We ran B3LYP-D4/C-PCM with no outer waters on [TaCl₆]- (solvent: water) (octahedral, singlet) and found that its zero-point energy (ZPE) is 18.1 kJ mol⁻¹, its harmonic Ta–ligand symmetric stretching frequency is 363 cm-1 and its CN_Ta is 6.